First-principles data

Task: estimate the TM result for a neutral vacant Sn site (VSn) in BaSn2O3 (space group Pnna) (24-atom supercell, referenced to the pure elements) (remark: doubtful: it includes the strain energy of another functional's geometry).
Answer: formation energy 3.05 eV

Task: estimate the HSE06 result for a neutral vacant Pd site (VPd) (next to 9 Pd and 3 Ti) in Ti2Pd5 (space group P-1) (28-atom host supercell, Pd-rich regime) (remark: doubtful: it includes the strain energy of another functional's geometry).
Answer: formation energy 1.87 eV